DFT results

At the B2GP-PLYP-D3(BJ)//ωB97X-D3(BJ) level, the gas-phase dissociation PH2(NHtBu) → PH2 + NHtBu (remark: not checked against measurements) shows a BDE at 0 K of 3.01 eV.
According to HISS, a regular Zn-O bond near the interface of amorphous HfO2 on amorphous In3GaZn2O8 (0.9 Å into the amorphous HfO2 from interface 1, total charge 0, reaction: Zn-O + H2 → Zn-H + H-O) (remark: one path at one site in one model; the bonds that change differ from those named; not checked against measurements) has an activation energy of the forward reaction of 1.25 eV, a reverse barrier of 1.21 eV and a reaction energy, ΔE of 0.04 eV.
At the r2SCAN with HSE06 band edges level, strontium on the germanium site in ordered Ge₀.₂₅Si₀.₇₅ (P4̄m2) (ordered alloy) (remark: this method missed its lab check on levels) shows a zero-phonon line (ZPL) for hole capture at q = -1 of 0.58 eV, a relaxation energy E_rel (hole capture, initial charge -1) of 0.10 eV, an average vibrational quantum for hole capture by a center of charge -1 of 27 meV, a lower bound on the HR factor for hole capture at charge -1 of 3.6, a classical barrier ΔE_b for non-radiative hole capture in the -1 charge state of 0.59 eV and an emission bandwidth at 300 K for hole capture by a center of charge -1 of 0.17 eV.
According to PBEsol on r2SCAN+rVV10 geometries, a tetragonal PbTiO₃(001) thin film (space group P4mm) with platinum (001) top and bottom electrodes shorted together (17 cation planes thick, ending in PbO, fcc Pt strained to fit the film, abrupt single-domain model, with La in place of all the outermost cations at its top interface, polarized away from the top interface) (remark: the same calculation in HSE06 missed its lab check; a band edge is near the Fermi level in r2SCAN+rVV10, so carriers may spill into the film) has a Schottky barrier for electrons Φ_Bn (P away from the contact) of 1.52 eV, an electron SBH at the interface on the head side of the polarization vector of 0.77 eV, a p-type SBH (polarization away from the interface) of 0.15 eV and a p-type Schottky barrier with polarisation pointing towards the interface of 0.91 eV.
At the HSE06-D3(BJ)//r2SCAN+rVV10 level, the etch step (*Ge)2(*SiF)SiF → the surface without it + SiF2(g) (SiF2 leaving, with its neighbour's F; Ge in place of two of the site's Si neighbours) on Si(100)-(2×1), with one F on each dimer atom (1.18 nm² cell) (remark: r2SCAN+rVV10 missed its lab check on desorption; for the first to leave a perfect terrace) shows a ΔE_r for forming the separated products of 4.61 eV.
According to r2SCAN+rVV10, the reaction Si-O + HF → Si-F + H-O of one molecule with one Si-O bond in a-SiO₂ with OH:Si = 1:6 (Si₃₆O₇₅H₆ cell) (lowest located in a site search for this bond type) (remark: barely checked against measurements; the glass is a bond-switching model; probably about 0.2 eV too low, to judge by coupled cluster on molecules; the attacked bond doesn't fully break) has a TS energy (relative to the isolated molecule and bare glass) of 0.44 eV.
According to transition-state theory on rev-vdW-DF2//r2SCAN+rVV10 (no better than guessing on published processes), the initial uptake of BCl3 with no inhibitor on bare Si(100), with buckled dimers (p(2×2)) versus dried amorphous SiO2, with strained, exposed Si and 1.4 free OH per nm² (at 10 Pa precursor) (remark: this method missed its lab check on sticking probabilities; first steps on ideal surfaces, not a film's selectivity; one patch of a glass that a learned potential made; the limits are for a further step that takes 1 s or no time; the slab has a lower form; this approach missed its lab check on selectivity; uptake on bare Si may be too high) has a lower bound on log10 of the ratio of the uptake rate on bare Si to that on dried SiO₂ at 400 °C of 1.6, a lower bound on log10 of the ratio of the uptake rate on bare Si to that on dried SiO₂ at 500 °C of -0.2, a lower bound on log10 of the ratio of the uptake rate on bare Si to that on dried SiO₂ at 600 °C of -1.6, an upper limit of log10 S at 400 °C (S = uptake rate on bare Si divided by that on dried SiO₂) of 4.2, an upper limit of log10 S at 500 °C (S = uptake rate on bare Si divided by that on dried SiO₂) of 6.5 and an upper limit of log10 S at 600 °C (S = uptake rate on bare Si divided by that on dried SiO₂) of 7.6.
At the GGA-PBEsol level, the solute Cd on the (100) surface of nickel (Fm3̄m) (unreconstructed vicinal (9 1̄ 1) surface, steps along [011], terrace width 11.0 Å, one Cd per 7.3 Å of step length, Cd adatom attached to the step) shows a height h above the ideal (unrelaxed) step edge of 0.26 Å, a Δx from the unrelaxed step edge (+x towards the lower terrace) of 2.50 Å and a nearest Cd–Ni separation of 2.61 Å.
According to RPBE//rev-vdW-DF2, the bond-breaking step RuOF* → RuO* + F* on nitrogen-precovered ruthenium (0001), 5.9 N nm⁻² (A = 1.02 nm²) (remark: the barrier may be too high, as the path starts above the reactants' lowest state) has a forward barrier E_a,fwd, referenced to the adsorbed reactant of 1.28 eV, a reverse E_a relative to isolated adsorbed products of 1.53 eV and a TS energy shift, covered minus clean surface, gas-referenced of 1.37 eV.
According to ωB97M-V/SMD//B3LYP-D4, the second transition state in the aqueous cleavage of the Zn-O bond of Zn(OH)(H2O)2-OZn(OH)(H2O)2 (a cluster model of an oxide of In, Ga, Zn or Sn, such as IGZO or ITO) by HF2⁻ with NH4⁺ (3 further explicit waters, etchant at 1 mol/L, its parts already together, a path on which the metal first binds the new group; at this point: Zn-O breaks) has a Zn-O Wiberg bond order (bond to the leaving group) of 0.04, an IAO charge on the central Zn atom of 1.56 e and an IAO charge on the leaving O of -1.07 e.
According to r2SCAN+rVV10//rev-vdW-DF2, IrH(CO)3 adsorbed on Ir(111) (remark: the same calculation in rev-vdW-DF2 missed its lab check) has a formation energy relative to Ir(s), CH₄(g), H₂O(g) and H₂(g) of 3.75 eV.
According to r2SCAN+rVV10 with HSE06 band edges, rhodium on the molybdenum site in molybdenite (molybdenum disulfide) (P6₃/mmc) has a q_max (stable charge states) of 1 e.
At the HSE06 level, gallium on the silicon site in quartz (silica) (P3₂21) (ground-state structure at each charge state q) (remark: the supercell may bias an open shell's anisotropy; not checked against measurements) shows a change in defect formation energy at -1.5% volumetric strain under hydrostatic deformation, charge state +1, Fermi level at the VBM of 24 meV, a change in defect formation energy at +1.5% volumetric strain under hydrostatic deformation, charge state +1, Fermi level at the VBM of -20 meV, a formation energy at -2% (001) biaxial strain relative to the unstrained crystal, charge state +1, Fermi level at the valence band maximum of 73 meV, a formation energy at +2% (001) biaxial strain relative to the unstrained crystal, charge state +1, Fermi level at the valence band maximum of -86 meV, a ΔE_form (-1% strain, uniaxial stress ∥ [100], q = +1, E_F at VBM, most stable orientation) of 6 meV and a ΔE_form (+1% strain, uniaxial stress ∥ [100], q = +1, E_F at VBM, most stable orientation) of -23 meV.
At the rev-vdW-DF2 level, atomic N on the Si-terminated C54-TiSi2(111) surface (axes a < b < c, 1.5 N atoms/nm², most stable site) (remark: the clean surface is partly reconstructed) shows a vertical position of N above the clean surface's outermost atoms of 0.00 Å, a shortest N–Si distance of 1.76 Å, a shortest N–Ti distance of 2.10 Å and a Bader charge on N of -2.02 e.
At the ωB97M-V//ωB97X-D3(BJ) level, the gas-phase dissociation Ni(CO)2(NH3) → Ni(CO)(NH3) + CO (remark: not checked against measurements) shows a BDE at 0 K of 0.99 eV.
According to rev-vdW-DF2, solid Gd(C5H5)3 (molecules joined by long bonds, space group P21/c, 8 formula units per primitive cell, hypothetical packing copied from the Ho analogue) has a Gd-C bond length (avg.) of 2.738 Å, a closest intermolecular C···H contact of 2.45 Å, a shortest intermolecular hydrogen–hydrogen contact distance of 2.06 Å, a shortest intermolecular carbon–carbon contact distance of 3.24 Å and a closest intermolecular Gd···C contact of 2.89 Å.
At the ωB97X-D3(BJ) level, ScCl₃ + CH₃OH → Sc(CH₃O)Cl₂ + HCl (gas-phase protonolysis) shows a ΔS_r(T = 298 K, P = 1 bar) of 9.4 J/(mol K) and a ZPE contribution to the enthalpy of reaction of -11.1 kJ mol⁻¹.
At the TASK level, V₃B₄ (Immm) (remark: not checked against measurements) shows a ballistic-limit conductance per cross-sectional area, current crossing the (001) plane of 0.717 ×10¹⁵ S/m², a ballistic-limit conductance per cross-sectional area, current crossing the (100) plane of 0.886 ×10¹⁵ S/m², a ballistic-limit conductance per cross-sectional area, current crossing the (010) plane of 0.779 ×10¹⁵ S/m², a ballistic-limit conductance per cross-sectional area, current crossing the (110) plane of 0.795 ×10¹⁵ S/m², a ballistic-limit conductance per cross-sectional area, current crossing the (101) plane of 0.880 ×10¹⁵ S/m² and a ballistic-limit conductance per cross-sectional area, current crossing the (011) plane of 0.774 ×10¹⁵ S/m².
At the r2SCAN-D4//ωB97X-D3(BJ) level, the VO(NH₂)₂ + NH₂ dissociation channel of the isolated VO(NH₂)₃ molecule (remark: not checked against measurements) shows a BDE at 0 K of 3.21 eV.
According to HSE06, an oxygen interstitial defect neighboring a native carbon interstitial in 4H-silicon carbide (ground-state structure at each charge state q) (remark: not checked against measurements) has a lowest eigenvalue of the elastic dipole tensor in charge state 0 (positive for lattice expansion) of 10.2 eV, a P_2 (q = 0), elastic dipole tensor eigenvalue with P_1 ≤ P_2 ≤ P_3 (positive for expansion) of 16.7 eV and a largest principal value of the elastic dipole tensor in charge state 0 (positive for lattice expansion) of 50.1 eV.
According to RPBE//rev-vdW-DF2, *Al(C₂H₅)F₂ → *AlF₂ + *C₂H₅ on the Al-terminated (100) facet of RuAl has a forward barrier E_a,fwd, referenced to the adsorbed reactant of 1.24 eV and an E_TS relative to the gas-phase reactant of -0.47 eV.
At the r2SCAN with semicore states level, a Ga atom (bonded to 4 O at 1.83 to 1.86 Å) (the higher in coupling of 2 such) in amorphous In-Ga-Zn-O (In:Ga:Zn = 2:3:1) (no defects, quench #1) (remark: such values missed their lab check; a learned potential made the glass) shows a nuclear quadrupole coupling constant C_Q of ⁷¹Ga of 11.2 MHz.
According to ωB97M-V//ωB97X-D3(BJ), gaseous SiF2BrI (name: bromodifluoroiodosilane) has a Si(3s) character of the attached electron's orbital at the anion's equilibrium geometry of 29 %, an I(5p) character of the attached electron's orbital at the anion's equilibrium geometry of 27 %, a Br(4p) character of the attached electron's orbital at the anion's equilibrium geometry of 18 %, a Si(3p) character of the attached electron's orbital at the anion's equilibrium geometry of 16 %, a F(2p) character of the attached electron's orbital at the anion's equilibrium geometry of 4 % and an excess-electron MO fraction outside the free atoms' occupied AO shells (optimized anion) of 5 %.
At the DD-PBE0 + transition-state theory with r2SCAN prefactors level, H_i in a-InGaZnO₄ (quench rate 270 K/ps) (structure 6, 168 atoms per cell) (remark: a learned potential made the glass; the activation energy is too high, to judge by measurements) shows a defect diffusivity at 100 °C in charge state +1, as log10(D in cm²/s) of -19.6, a defect diffusivity at 200 °C in charge state +1, as log10(D in cm²/s) of -15.9, a defect diffusivity at 300 °C in charge state +1, as log10(D in cm²/s) of -13.4 and a defect diffusivity at 400 °C in charge state +1, as log10(D in cm²/s) of -11.8.